First-principles data

According to DFT (PBEsol), RaAg2Cl6 (radium silver chloride) (Immm, orthorhombic) (remark: without LO-TO splitting) has a top zone-centre optical mode of 318 1/cm. At the DFT-LDA level, BaRh2Si (barium rhodium silicide) (R-3m, rhombohedral) shows a volume per atom of 20 Å³/atom. According to N12, BaCaSe2 (barium calcium selenide) (P63/mmc, hexagonal) (using the BaCaS2 cell parameters) has a minimum optical phonon frequency ω_min at the Γ point (imaginary modes negative) of 70.11 1/cm, a relative permittivity εr (electronic contribution, averaged over directions) of 6.052, a mean long-wavelength refractive index of 2.460 and an optical birefringence (extraordinary minus ordinary) of 0.152. At the HSE06 hybrid DFT level, TiNiPt5 intermetallic (P4/mmm, tetragonal) shows a computed bandgap energy of 0.0 eV. According to HSE06 hybrid DFT, Sr2Li2CoO2S2 (I4/mmm) has a largest atomic spin magnetic moment of 2.430 μ_B. At the HSE06 hybrid DFT level, In3GaP2Sb2 (C2) (+3% biaxial strain in the (100) plane, other dimensions held) shows a computed bandgap energy of 0.4 eV. According to SOGGA, Au2PdZn (P4/mmm) has a density of electronic states g(E) within roughly 0.2 eV on either side of the Fermi level of 0.314 states/eV per atom, a G_VRH of 37.97 GPa, a Hill-averaged Young's modulus of 106.3 GPa, an elastic tensor component C11 of 207.6 GPa, an elastic tensor component C12 of 152.0 GPa and an elastic tensor component C13 of 172.0 GPa. At the r2SCAN meta-GGA level, Ca4AuGa (P4/mmm) shows a ρab (phonon-limited, 300 K) of 24.44 μΩ-cm, a phonon-limited resistivity along the c axis at 300 K of 21.37 μΩ-cm, a dimensionless electron–phonon coupling λel-ph of 0.356 and an electronic mean free path at T = 300 K of 10.77 nm.